DFT results

L12 Ni₃Ge
functional: PBE
remark: doubtful
near-Fermi-level density of states (DOS, window half-width ≈ 0.2 eV): 0.482 states/eV per atom